With DD-RSH-CAM, we obtain for a substitutional Pd impurity at the Al site in Al7BN8 (Cm) (an ordered alloy, on the 4b site with 4 N neighbours at a mean 1.90 Å) a highest stable charge of 4 e and a lowest stable charge of -3 e.

With LC-ωPBE-D3(BJ)/SMD//B3LYP-D4, we obtain for the aqueous cleavage of the Si-N bond of Si(OH)3-NHSi(OH)3 (a cluster model of silicon nitride) by two HF (3 further explicit waters, etchant at 1 mol/L, its parts already together, associative path) (remark: this method missed its lab check) a Gibbs energy of the reactant complex relative to the separated reactants (25 °C) of 15.7 kJ/mol, a Gibbs energy of the first transition state relative to the separated reactants (Si-F forms and 2 H transfers, 25 °C) of 37.8 kJ/mol, a Gibbs energy of the intermediate relative to the separated reactants (adduct, 25 °C) of -9.4 kJ/mol, a Gibbs energy of the second transition state relative to the separated reactants (Si-N breaks, 25 °C) of 7.2 kJ/mol and a Gibbs energy of the product complex relative to the separated reactants (25 °C) of -52.0 kJ/mol.

Calculations on copper atoms randomly occupying nickel lattice sites in nickel monosilicide (NiSi) (Pnma) (3.1 per 100 lattice sites, or 6% of the Ni sites) with DFT (PBEsol) yield a density of 6.09 g/cm³ and a volume change from the perfect crystal with as many sites (uncertain by 0.5 points or more) of 0.4 %.

With r2SCAN meta-GGA, we obtain for a Si vacancy with added 2 H near the interface of SiO2 on Si0.75Ge0.25(001) strained to Si (3.5 Å into the Si0.75Ge0.25 from interface 1) (remark: one site in one model; one charge is only metastable; the same calculation in HSE06 missed its lab check) a transition level above valence band of Si0.75Ge0.25 (-1/-2) of 0.73 eV.

With r2SCAN-D4//ωB97X-D3(BJ), we obtain for the gas-phase dissociative electron attachment e⁻ + SeMe(NEt2) → Se(NEt2) + CH3⁻ (remark: not checked against measurements) a thermochemical threshold energy at 0 K of 2.07 eV.

With r2SCAN meta-GGA, we obtain for an O atom (bonded to 4 Zn; 2.57 Å from the defect) at an O vacancy holding one H (charge -1; as H on metal; the missing O was bonded to 1 Ga and 2 Zn; nearest metals Zn at 1.4 Å, Ga at 1.8 Å, Zn at 2.0 Å, Zn at 3.4 Å and In at 3.6 Å) in amorphous mixed oxide of indium, gallium and zinc in the atomic proportions 1:1:4 (remark: such values missed their lab check; a learned potential made the glass; it may ionize in a larger cell; metals trap two of the electrons, and in HSE06 such forms are almost never as stable as charge +1) a quadrupole coupling C_Q of ¹⁷O of -1.26 MHz and a field-gradient asymmetry η of 0.56.

Calculations on Pca2_1 Hf0.5Zr0.5O2:Si with 6.25% Si on the cation sublattice and 1.56% uncompensated O vacancies on the O sublattice (stress-free, one quasi-random Hf15Zr15Si2O63 cell, uniform polarization reversal through the tetragonal structure) with HSE06 on r2SCAN+rVV10 geometries (remark: the tetragonal structure is distorted) yield a calculated band gap (at the transition state) of 2.15 eV.

With HSE06 ΔSCF on r2SCAN geometries, we obtain for a substitutional Se impurity at the S site in 2H-molybdenum disulphide (2H polytype, at the measured lattice, charge 0, atom: Mo with 5 S at 2.40 Å and 1 Se at 2.52 Å, 2.5 Å from the defect) (remark: such values missed their lab check, which had only other elements) a core-level Mo 3d binding-energy shift (relative to the perfect crystal) of -0.08 eV.

With PBE0-D3(BJ)/SMD//B3LYP-D4, we obtain for the aqueous oxidation of the Ge-Si bond of GeH2-Si on an edge of a ten-atom cage cut from silicon and capped with H, as on a (100) face, with Si elsewhere (a cluster model of SiGe) by peracetic acid (3 further explicit waters, etchant at 1 mol/L, multistep oxidation) (remark: this method missed its lab check) a Gibbs energy of the reactant complex relative to the separated reactants (25 °C) of 21.8 kJ/mol, a Gibbs energy of the first transition state relative to the separated reactants (Si-O forms, 25 °C) of 98.2 kJ/mol, a Gibbs energy of the intermediate relative to the separated reactants (with the bond whole, 25 °C) of 95.7 kJ/mol, a Gibbs energy of the second transition state relative to the separated reactants (Ge-O forms, Ge-Si breaks, O-O breaks and H transfer, 25 °C) of 104.7 kJ/mol and a Gibbs energy of the product complex relative to the separated reactants (25 °C) of -359.2 kJ/mol.

With dielectric-dependent range-separated hybrid r2SCAN, we obtain for substitutional defect Ca_W in an unsupported 2H-WSe2 sheet one monolayer thick a most stable charge with Fermi level in mid gap of -1 e, a highest stable charge of 1 e and a lowest stable charge of -2 e.

Calculations on a substitutional B impurity at the Si site adjacent to a substitutional C impurity at the Si site in β-silicon nitride (net spin 1 μB at charge 0 and 0 μB at charge -1, in a metastable form at charge -1) with HISS (remark: the pair isn't bound at some charges; such values missed their lab check) yield a vertical emission energy if radiative (electron capture at charge 0) of 3.39 eV, a vertical photoionization energy (electron release from charge -1) of 5.42 eV, a vertical emission energy if radiative (hole capture at charge -1) of 1.21 eV and a vertical photoionization energy (hole release from charge 0) of 3.23 eV.

Calculations on aqueous Si-Cl scission on post-halogen-etch Si (Si(SiH3)3-Cl cluster) with F⁻ as the attacking species (4 further explicit waters, etchant at 1 mol/L, associative path) with PBE0-D3(BJ)/SMD//B3LYP-D4 (remark: this method missed its lab check; no saddle was found, so a constrained structure stands in for it) yield a Gibbs energy of the second transition state relative to the separated reactants (Si-Cl breaks, 25 °C) of -15.8 kJ/mol.

Calculations on Hf(N(CH3)2)3(NH) adsorbed on Hf/N-terminated HfN(100) with optB88-vdW//rev-vdW-DF2 (remark: the same calculation in rev-vdW-DF2 missed its lab check) yield a formation energy (against Hf(s), CH4(g), NH3(g) and H2(g)) of -0.91 eV.

With HISS, we obtain for substitutional Si on the Ga site near the interface of Si3N4 on the polar faces of GaN (3.3 Å into the GaN from interface 1, the Ga face, (0001), of GaN against Si3N4) (remark: one site in one model; shallow levels aren't counted) a stable charge with the Fermi level at the VBM of GaN of 1 e and a stable charge with the Fermi level at the CBM of GaN of -1 e.

With HSE06+D3(BJ)//r2SCAN+rVV10, we obtain for Zn_2 on hydroxylated m-HfO2(-111) (2.3 terminal and 2.3 bridging OH groups per nm²) (lowest form found, unreacted with the surface) (remark: the same calculation in r2SCAN+rVV10 missed its lab check) a binding energy per atom against isolated adatoms (positive if bound) of 0.02 eV, an energy to detach one atom as an isolated adatom of 0.03 eV and a binding energy per atom against free atoms (positive if bound) of 0.43 eV.

With r2SCAN meta-GGA, we obtain for an O dangling bond (backed by one Si) near the interface of SiO2 on the polar faces of 4H-SiC (3.3 Å into the amorphous SiO2 from interface 1, the Si face, (0001), of 4H-SiC against SiO2, total charge +1, reaction: among the atoms of O-H + H on an anion, a step that breaks Si-C, O-H and O-H and forms C-H and O-H) (remark: one path at one site in one model; a more direct path may be much lower; an end point may not be fully relaxed; more than one step, with one saddle converged; the same calculation in HSE06 missed its lab check) an energy of the transition state relative to the neutral dangling bond alone, H2 in the gas and a hole at the valence edge of 4H-SiC of -2.59 eV.

With LC-ωPBE-D3(BJ)/SMD//B3LYP-D4, we obtain for the aqueous reaction HF + AlCl2(SbH2)(H2O) → AlFCl2(H2O) + SbH3 (undissociated molecules at 1 mol/L in pure water, no explicit solvent) (remark: checked against only a few measurements; the continuum hydrates HF too weakly) a Gibbs energy of reaction at 25 °C of -127.0 kJ/mol.

With HISS, we obtain for a Si dangling bond (backed by three O) with added SH near the interface of SiO2 on Si0.5Ge0.5(001) strained to Si (3.2 Å into the amorphous SiO2 from interface 2) (remark: one site in one model; the site was built around H, so may be tight; a lower structure may be missing; its depth differs with its charge; not checked against measurements) a passivation reaction energy (negative if exothermic) exchanging atoms with orthorhombic S8 and H2 molecules (Fermi level at mid-gap of Si0.5Ge0.5) of -2.78 eV and a passivation reaction energy (negative if exothermic) from H2S, releasing 1/2 H2 (Fermi level at mid-gap of Si0.5Ge0.5) of -2.28 eV.

With r2SCAN+rVV10, we obtain for the etch step *AsH + HF(g) → F (on 1 Ga) + *AsH-H (HF splitting its H-F bond; once the site has reacted with 1 HF) on bare (110) surface of In0.5Ga0.5As (1.46 nm² cell) (remark: the alloy is an ordered stand-in) a zero-point correction to the activation barrier (from the adsorbed state) of -0.03 eV, a zero-point correction to the transition-state energy (relative to the separated reactants) of 0.02 eV, a zero-point correction to the adsorption energy before reaction of 0.05 eV and a zero-point correction to the reaction energy (from the separated reactants to the product) of 0.00 eV.

With DD-r2SCAN + one-dimensional multiphonon theory with HSE06 coupling, we obtain for B on a lattice site adjacent to an interstitial Cr atom in silicon (Si) (net spin 4 μB at charge +1 and 5 μB at charge 0) (remark: from an extrapolated curve; such values missed their lab check badly, and real capture can be far faster) a direct multiphonon capture cross-section at 300 K (hole capture at charge 0) of 5.6e-15 cm².

Calculations on the product complex of the gas-phase abstraction NbCl5 + GeH3 → NbCl4 + GeH3Cl (doublet) with PW6B95-D3(BJ)//ωB97X-D3(BJ) (remark: not checked against measurements) yield an enthalpy at 298 K relative to the separated reactants of -156.1 kJ/mol.

Calculations on an interstitial Au atom in tantalum diboride (TaB2) (P6/mmm) with optB86b-vdW on r2SCAN geometries (remark: not checked against measurements; it pushes an atom of B off its site) yield a solution energy (against bulk Au) of 8.68 eV.

Calculations on the gas-phase ligand exchange V(N(CH3)2)4 + AlH3 → VH(N(CH3)2)3 + AlH2(N(CH3)2) with ωB97M-V//ωB97X-D3(BJ) (remark: not checked against measurements) yield a reaction enthalpy at 298 K of -4.8 kJ/mol, a Gibbs energy of reaction at 100 °C and 1 bar of -18.3 kJ/mol, a Gibbs energy of reaction at 200 °C and 1 bar of -22.7 kJ/mol, a Gibbs energy of reaction at 300 °C and 1 bar of -27.2 kJ/mol and a Gibbs energy of reaction at 400 °C and 1 bar of -31.8 kJ/mol.

Calculations on the exchange reaction Ga(C2H5)F2(g) + Zn(C2H5)2(g) → Ga(C2H5)2F(g) + Zn(C2H5)F(g) with collision-limit rate theory on PW6B95-D3(BJ)//ωB97X-D3(BJ) (remark: not checked against measurements; no saddle was found, and the real rate may be far lower; the pair may be trapped as a complex) yield a log10 of an upper bound on the rate constant in cm³ molecule⁻¹ s⁻¹ (100 °C, high-pressure limit) of -9.6, a log10 of an upper bound on the rate constant in cm³ molecule⁻¹ s⁻¹ (200 °C, high-pressure limit) of -9.6, a log10 of an upper bound on the rate constant in cm³ molecule⁻¹ s⁻¹ (300 °C, high-pressure limit) of -9.6 and a log10 of an upper bound on the rate constant in cm³ molecule⁻¹ s⁻¹ (400 °C, high-pressure limit) of -9.6.